Calculations on one H2 molecule in Si-rich hydrogenated amorphous silicon nitride (a-SiN:H, 13 at.% H, Si52N56H16 supercell) with PBE0-D3(BJ) on r²SCAN+rVV10 geometries (remark: not checked against measurements; the glass is a bond-switching model) yield an energy of solution at the energetically preferred site (w.r.t. the free gas, negative means bound, median of 5 model cells) of -0.16 eV.

With r²SCAN on r²SCAN+rVV10 geometries, we obtain for one Kr atom in Al2SiO5 (amorphous) (remark: not checked against measurements; a learned potential made the glass; in some cells counted from a lower form of the glass) an energy of solution at the energetically preferred site (w.r.t. the free gas, negative means bound, median of 5 model cells) of 0.86 eV.

With r²SCAN+rVV10, we obtain for one triplet O2 molecule in ZrSiO4 (amorphous) (remark: not checked against measurements; a learned potential made the glass; the search can miss sites where the gas takes an electron or reacts) an energy of solution at the energetically preferred site (w.r.t. the free gas, negative means bound, median of 5 model cells) of 0.02 eV and a ZPE-corrected solution energy at the most stable site (relative to the free gas, negative if bound, median of 5 cells) of 0.07 eV.

With r²SCAN+rVV10, we obtain for one N2 molecule in GeO2 (amorphous) (remark: not checked against measurements; a learned potential made the glass) an energy of solution at the energetically preferred site (w.r.t. the free gas, negative means bound, median of 5 model cells) of -0.28 eV and a ZPE-corrected solution energy at the most stable site (relative to the free gas, negative if bound, median of 5 cells) of -0.25 eV.

With rev-vdW-DF2 on r²SCAN+rVV10 geometries, we obtain for one Ne atom in amorphous Zr2Al2O7 (remark: not checked against measurements; a learned potential made the glass) an energy of solution at the energetically preferred site (w.r.t. the free gas, negative means bound, median of 5 model cells) of 0.45 eV.

With r²SCAN+rVV10, we obtain for one N2 molecule in glassy SiO_x at x = 1.5 (Si44O66 structural model) (remark: not checked against measurements; the glass is a bond-switching model; in some cells a lower site may be missing) an energy of solution at the energetically preferred site (w.r.t. the free gas, negative means bound, median of 5 model cells) of -0.30 eV and a ZPE-corrected solution energy at the most stable site (relative to the free gas, negative if bound, median of 5 cells) of -0.27 eV.

With r²SCAN on r²SCAN+rVV10 geometries, we obtain for one H2O molecule in GeS2 (amorphous) (remark: not checked against measurements; a learned potential made the glass) an energy of solution at the energetically preferred site (w.r.t. the free gas, negative means bound, median of 5 model cells) of -0.47 eV.

With r²SCAN+rVV10, we obtain for one Ar atom in Na2Si2O5 (amorphous) (remark: not checked against measurements; a learned potential made the glass) an energy of solution at the energetically preferred site (w.r.t. the free gas, negative means bound, median of 5 model cells) of 0.03 eV and a ZPE-corrected solution energy at the most stable site (relative to the free gas, negative if bound, median of 5 cells) of 0.05 eV.